Simulation summary

| Formula | Symmetry | Case | Method | Remark | Result |
|---|---|---|---|---|---|
| La-doped HfO2/SiO2/Si(001) | - | model's only O atom bonded to two Hf and one Si in the amorphous SiO2 on the channel's upper face in a stack | PBEsol on HSE06 geometries | atoms' shifts narrowly missed their lab check; one small model of the interface | initial-state O 1s binding-energy shift (relative to the mean line inside the amorphous SiO2 on the channel's upper face) 0.13 eV |
| polar Pca2₁ phase of Hf0.5Zr0.5O2 with 6.25 cat.% Y and compensating vacancies on 1.56% of O sites | - | (001) film, +2% biaxial strain, one Hf15Zr15Y2O63 SQS | r2SCAN | not checked against measurements | ⟨ε^S⟩, static relative permittivity 26.2; static relative permittivity εr along the film normal at constant strain 27.7; ε∞ (mean) 4.78; static dielectric constant along the long a axis at fixed strain 21.4; κ along b (static, fixed strain) 29.6; κ along the polar axis c (static, fixed strain) 27.7 |
| gas-phase EI fragmentation pathway SiOF(OH) + e⁻ → SiO(OH) + F⁺ + 2e⁻ | - | - | CCSD(T)//ωB97X-D3(BJ) | not checked against measurements | thermochemical threshold at 0 K 23.68 eV |
| Ti(CH3NCH2)(N(CH3)2) adsorbed on Si-terminated C49-TiSi2(021) (axes a < c < b) | - | - | RPBE//rev-vdW-DF2 | the same calculation in rev-vdW-DF2 missed its lab check | reaction energy to form it from solid titanium and gaseous CH4, NH3 and H2 3.37 eV |
| gaseous In(NMe3) | - | name: (trimethylamine)indium | binary-encounter-Bethe (BEB) theory on Hartree-Fock orbitals with an ωB97M-V threshold | not checked against measurements | total ionisation cross section σ_ion for 8 eV electrons 2.18 Å²; total ionisation cross section σ_ion for 10 eV electrons 3.33 Å²; total ionisation cross section σ_ion for 12 eV electrons 4.34 Å²; total ionisation cross section σ_ion for 15 eV electrons 5.71 Å²; total ionisation cross section σ_ion for 20 eV electrons 8.39 Å²; total ionisation cross section σ_ion for 30 eV electrons 12.2 Å² |
| ionization of [WO(O2)2(H2O)2] in water to its conjugate base [WO(O2)2(OH)(H2O)]⁻ and H⁺ | - | ligand, in any protonation state: peroxide | ωB97M-V/SMD//B3LYP-D4 with no outer waters and a literature proton hydration energy | this method missed its lab check; the method's mean absolute error on like measurements is 4.1 log units | dissociation constant (pKa, 25 °C) -5.2; standard Gibbs energy of reaction (ΔrG°) at 25 °C -29.7 kJ mol⁻¹ |
| free-standing rutile (P42/mnm) TiO2(101) slab with 6 cation layers | - | 2×1 cell, with 1 × (O replaced by 2 F) on each face per 50 Å² cell | r2SCAN+rVV10 | not checked against measurements | interlayer relaxation between cation layers 1 and 2 relative to the bulk (numbered from the surface, averaged over both faces) -3.3 %; interlayer relaxation between cation layers 2 and 3 relative to the bulk (numbered from the surface, averaged over both faces) 2.5 %; interlayer relaxation between cation layers 3 and 4 relative to the bulk (numbered from the surface, averaged over both faces) -1.6 % |
| amorphous Ga-Zn mixed oxide with a molar Ga-to-Zn ratio of 2:1 | - | O atom (bonded to 2 Ga and 2 Zn; 3.87 Å from the defect) at an O vacancy holding one H (charge +1; as H on metal; the missing O was bonded to 3 Ga; nearest metals Ga at 1.8 Å, Ga at 2.0 Å, Ga at 2.3 Å, Zn at 3.2 Å and Ga at 3.3 Å) | r2SCAN | such values missed their lab check; a learned potential made the glass; the sign means little, as η is near 1 | ¹⁷O quadrupolar coupling constant C_Q -2.33 MHz; asymmetry ηQ of the quadrupole coupling tensor 0.93 |
| Ta(NtBu)(NEt2)3 adsorbed on fluorinated monoclinic HfO2(-111), with 18.3 F per nm² | - | associative (non-dissociative) adsorption at 0.57 nm⁻² | r2SCAN+rVV10 | the surface is metastable, as it has a lower form; a bond of the surface opens | q_ads (Bader, net) 0.41 e; adsorption-induced change in vacuum level, ΔE_vac -1.77 eV |
| α-cristobalite SiO2(101) slab with single (Q3) silanols at a coverage of 4.9 nm⁻² | - | C atom (in C12H14Hf; bonded to 3 C and Hf; one of 2 alike) of the adsorbed product of the step O-Hf(MeCp)2(OMe)* + H → O-Hf(MeCp)2* + MeOH (earlier: Hf(MeCp)2Me(OMe) binds at O-H and loses Me as CH4), θ = 0.61 nm⁻² | r2SCAN ΔSCF on r2SCAN+rVV10 geometries | its lab check passed, but had no case like this; the product may have lower forms | C 1s core-electron binding energy (CEBE) from the adsorbate-free substrate's vacuum level on a scale anchored to one measured line 290.00 eV |
| (0001) surface of β-Si3N4 terminated by NH2 (6.0 nm⁻²) and NH (6.0 nm⁻²) | - | etch step (*N)2(*NH)HfF + H2O(g) → (*N)2HfF(OH)···*NH2 (H2O adding across the Hf-N back bond (to *NH); Hf in place of the reacting Si atom; the site also has a dative bond to *NH), 1.50 nm² supercell | r2SCAN+rVV10 | - | newly formed Hf–O bond distance in the product state 2.06 Å; newly formed N–H bond distance in the product state 1.02 Å |
| hexagonal Ti5Si3 | P63/mcm | substitutional Cl on the Si site (ClSi) | r2SCAN + defect scattering theory | not checked against measurements; only the initial slope, as a whole at.% may add far less | direction-averaged residual resistivity per atomic percent in the dilute limit 22.9 μΩ cm per at.%; dρ_0,a/dc (c → 0) 29.1 μΩ cm per at.%; specific residual resistivity along the c axis (dilute limit) 10.4 μΩ cm per at.% |
| 1L-ZrSe2 on polar 1L-In2S3 (α-In2Se3 type) | - | 1×1-on-1×1 interface, polar layer strained to the common lattice, its dipole oriented away from the ZrSe2 adjoining its hexacoordinate side | optB86b-vdW | not checked against measurements; rough, as the gap is nearly or fully closed | valence band offset (ZrSe2 VBM minus polar-layer VBM) 1.209 eV; ZrSe2 VB edge position relative to E_vac below the polar layer -4.339 eV; CBM offset ΔE_CBM of ZrSe2 referenced to the polar layer 0.287 eV; ZrSe2 CBM referenced to the vacuum level on the polar-layer side -3.960 eV |
| NH2⁻ formation from gaseous Si(NH2)4 by electron-induced ion-pair dissociation, leaving Si(NH2)3⁺ | - | - | PBE0-D3(BJ)//ωB97X-D3(BJ) | not checked against measurements | thermochemical threshold at 0 K 9.52 eV |
| Cl at the Ir/SiO2 coincidence phase boundary, (111) plane of Ir against the O-terminated (0001) plane of α-quartz SiO2 | - | 1 solute per 0.83 nm², 13:4 surface unit cell match, twist angle 13.9°, SiO2 strain -0.4% and -0.4% | PBEsol | not checked against measurements; an idealized interface, with no sites tried inside the SiO2; the partner has distorted | solute binding energy at the most stable site relative to a substitutional site in bulk Ir, negative if bound -4.00 eV |
| Σ7 (21-30)[0001] symmetric tilt grain boundary in hcp Zr | - | - | r2SCAN | r2SCAN puts another bulk phase lower; a lower structure may exist; may depend on the cell's size | distance from the centre of the largest interstitial void to the nearest atomic nucleus 2.27 Å |